Simulation summary

SrMgAgSn2 in No. 119 was studied in HSE06 hybrid DFT, where its energy of formation equals -0.45 eV/atom.
Within PET-OMat-S+D3(BJ) (machine-learned potential), CsScS2 in No. 164 is found to have an energy of formation of -1.81 eV/atom.